With r2SCAN+rVV10, we obtain for Ru(0001) on WB(110) (α-MoB structure) an interfacial separation of 1.71 Å.
Calculations on hexagonal CdSe(0001)A with a hexagonal Ti(0001) overlayer with r2SCAN+rVV10 with HSE06 band edges (remark: this method failed a lab check: a barrier's change between two metals on one substrate) yield an n-type Schottky barrier of 0.05 eV and a p-type Schottky barrier of 1.40 eV.
Calculations on the SiGe (18.75% Ge)/SiGe (75% Ge) heterojunction on a (001) Si0.25Ge0.75 substrate with HSE06 + spin-orbit coupling yield a CBO (Si0.25Ge0.75 relative to Si0.8125Ge0.1875) of 0.546 eV, a VBO (Si0.8125Ge0.1875 relative to Si0.25Ge0.75) of -0.306 eV, a calculated band gap E_g of Si0.8125Ge0.1875 of 0.684 eV and a calculated band gap E_g of Si0.25Ge0.75 of 0.925 eV.
With r2SCAN+rVV10 with HSE06 band edges, we obtain for cubic PbSe(100) covered by hexagonal MoTe2(0001) a VBO (MoTe2 relative to PbSe) of -0.63 eV.
With r2SCAN meta-GGA, we obtain for HfGe on N-terminated diamond(001) an interfacial energy of 1.68 J/m².
With r2SCAN+rVV10, we obtain for tetragonal ZrAl3(001) deposited on cubic TiN(100) a work of separation of 1.71 J/m², a shortest interatomic distance across the interface of 2.18 Å and a work function of ZrAl3 minus that of TiN of 1.44 eV.
Calculations on the SbI3/PbFI vdW heterojunction with r2SCAN+rVV10 yield a binding energy per unit area of 9.19 meV/Å^2, an interlayer spacing of 3.788 Å and an interface dipole of 0.031 eV.
With r2SCAN+rVV10 with HSE06 band edges, we obtain for cubic ZrOS(100) covered by tetragonal Ba2OTe(001) a VBO (Ba2OTe relative to ZrOS) of 0.38 eV and a CBO (Ba2OTe relative to ZrOS) of -0.69 eV.
With r2SCAN+rVV10 with HSE06 band edges, we obtain for Pt(001)/C(001) (diamond type) an n-type Schottky barrier of 4.54 eV.
Calculations on the In0.1875Al0.8125As0.625P0.375/InGaP (62.5% In) heterojunction on a (001) GaAs substrate with HSE06 + spin-orbit coupling yield a CBO (In0.625Ga0.375P relative to In0.1875Al0.8125As0.625P0.375) of -0.133 eV, a VBO (In0.1875Al0.8125As0.625P0.375 relative to In0.625Ga0.375P) of -0.134 eV, a calculated band gap E_g of In0.1875Al0.8125As0.625P0.375 of 2.012 eV and a calculated band gap E_g of In0.625Ga0.375P of 1.745 eV.
With r2SCAN meta-GGA, we obtain for amorphous La0.8Ti0.2O1.6 on GaN (remark: a learned potential made the glass) a density ρ of the insulating film of 5.736 g/cm3 and a high-frequency dielectric constant of the insulator of 4.230.
With a dielectric-dependent hybrid + spin-orbit coupling, we obtain for the Ca0.5Pb0.5SnO3/Ba0.5Sr0.5TiO3 heterojunction on a (001) SrTiO3 substrate (remark: this method failed a lab check: barrier for electrons) a CBO (Ba0.5Sr0.5TiO3 relative to Ca0.5Pb0.5SnO3) of -0.744 eV.
Calculations on the amorphous Al2O3/crystalline HfAlN2 interface, interfacial oxygen 4.5 nm⁻² with r2SCAN meta-GGA (remark: a learned potential made the glass) yield an electrode work function (WF) after interface cleavage of 4.983 eV.
With r2SCAN meta-GGA, we obtain for the AlN/GaN(0001) heterojunction with an interfacial As_N defect (areal density 2.85 × 10¹⁴ cm⁻²) an impurity segregation energy (interface minus bulk GaN) of 0.00 eV, an impurity segregation energy (interface minus bulk AlN) of -1.58 eV and a partitioning energy (bulk AlN minus bulk GaN) of 1.58 eV.
With r2SCAN+rVV10 with HSE06 band edges, we obtain for rhombohedral TlSbTe2(10-14) covered by monoclinic Ag2SiS3(001) a VBO (Ag2SiS3 relative to TlSbTe2) of -0.89 eV.
With r2SCAN+rVV10, we obtain for tetragonal CdSnP2(110) deposited on tetragonal InGaAs2(112) [zincblende (110)], coincidence cell 2 a work of separation of 1.55 J/m², a shortest interatomic distance across the interface of 2.35 Å and an interface dipole of 0.11 eV.
Calculations on L-Mg2NF(001) covered by cubic ZnAl2O4(100) with r2SCAN+rVV10 with HSE06 band edges yield a VBO (ZnAl2O4 relative to Mg2NF) of -2.29 eV and a CBO (ZnAl2O4 relative to Mg2NF) of 0.07 eV.
Calculations on interstitial sodium at the interface of germanium grown on (001)-oriented silicon (areal density 1.69 × 10¹⁴ cm⁻²) with r2SCAN meta-GGA yield an energy of an interstitial in Si away from the interface, relative to the main interface site of 0.29 eV, an energy difference, interfacial interstitial minus principal interface site of 0.00 eV and an energy of an interstitial in Ge away from the interface, relative to the main interface site of 0.08 eV.
Calculations on crystalline W3Ni on amorphous HfO2 with 7 O/nm² between them with r2SCAN with HSE06 band edges (remark: a learned potential made the glass; doubtful) yield a p-type Schottky barrier of 3.489 eV.
Calculations on the amorphous Al2O3/crystalline Zr3Mo interface, interfacial oxygen 7 nm⁻² with r2SCAN meta-GGA (remark: a learned potential made the glass; this method failed its lab check) yield an effective gate work function φ_m,eff of 3.298 eV.
Calculations on cubic KMgF3(100) covered by cubic Ge(100) with r2SCAN+rVV10 with HSE06 band edges yield a VBO (Ge relative to KMgF3) of 5.56 eV and a CBO (Ge relative to KMgF3) of -3.57 eV.
Calculations on Na(110)/ZrO2(100) (polar orthorhombic hafnia type) with r2SCAN+rVV10 (remark: this method failed a lab check: a work of adhesion's change between two substrates) yield a work of separation of 0.89 J/m², a W_ad (capped at 2γ_metal) of 0.53 J/m² and an angle of contact of 0 deg.
With r2SCAN+rVV10, we obtain for Fm-3m MgO(100) on P42/mnm RuO2(100) (remark: an idealized interface; this method failed its lab check) a reciprocal of the relaxed-ion interface capacitance per unit area of -0.6 m²/F and a relaxed-ion interfacial contribution to the equivalent oxide thickness of -0.2 Å.
With r2SCAN+rVV10 with HSE06 band edges, we obtain for tetragonal Si3Ge(110) [diamond structure (100)] covered by cubic RuS2(100) a VBO (RuS2 relative to Si3Ge) of -0.89 eV and a CBO (RuS2 relative to Si3Ge) of 0.03 eV.